DFT results

- Fe3Co2Ga3 [R3m], neutral Co vacancy (8-fold site), 48-atom cell, from the pure elements: r2SCAN meta-GGA (remark: doubtful) formation energy 0.84 eV
- HfSeTe [Cm], sheet, 2 layers: r2SCAN meta-GGA CBM depth below vacuum 4.83 eV
- Ga3TeSeS, nanosheet: DFT (PBEsol) calculated largest Eg near the Fermi energy 1.399 eV, calculated gap between the highest occupied and lowest unoccupied levels 1.399 eV
- NaN3 [R-3m], (10-10) surface, 8.4 Å film: r2SCAN meta-GGA ionization energy 4.12 eV
- hexagonal GeSb4Te7 [P-3m1, trigonal], point defect Zr(Sb) (site 2 of 2), on 1 of 16 sublattice sites: r2SCAN+rVV10 lattice parameter along the a axis 4.274 Å, unit-cell edge length c 24.05 Å, avg. dopant–NN distance (6 neighbors) 2.933 Å, change in average atomic volume -0.101 %
- HfZrTi3N5 [I4mm]: optB88-vdW near-Fermi-level density of states (DOS, window half-width ≈ 0.4 eV) 0.430 states/eV per atom
- V5B2Ge [I4/mcm]: PBEsol+U near-Fermi-level density of states (DOS, window half-width ≈ 0.4 eV) 0.461 states/eV per atom
- CaCrO3, (001) surface slab, film thickness ~8 Å: HSE06 hybrid DFT (remark: not the ground state) ionization energy 6.62 eV